We ran r²SCAN+U on Ba2Fe5O10 (space group P1) and found that its formation enthalpy is -1.96 eV/atom.
We ran r²SCAN+rVV10 on USi3O9 (space group P-6c2) and found that its formation enthalpy is -3.01 eV/atom.
When La3Ni4Zn4 (space group Immm) is calculated with PBE, the formation enthalpy is -0.36 eV/atom.
When Ba2MgCd3Sb4 (space group P3m1) is calculated with PBE, the formation enthalpy is -0.62 eV/atom.
We ran r²SCAN+U on TlVMoCl6 (space group P3m1) and found that its formation enthalpy is -1.37 eV/atom.
When CeIr2B2 (space group Fddd) is calculated with r2SCAN, the formation enthalpy is -0.83 eV/atom.
We ran PBE on AgAlO2 (space group I-42d) and found that its formation enthalpy is -1.86 eV/atom.
When cubic CsSnCl3 (space group Pm-3m) is calculated with PBE, the formation enthalpy is -1.49 eV/atom.